DFT results

## MgO, Na_Mg-B_Mg, in its lowest form at each charge
HSE06 results
remark: the supercell may bias an open shell's anisotropy; a charge isn't stable at this strain; not checked against measurements
transition level above the valence band top at +2% biaxial strain in the (001) plane in the most favourable orientation (0/-1): 6.297 eV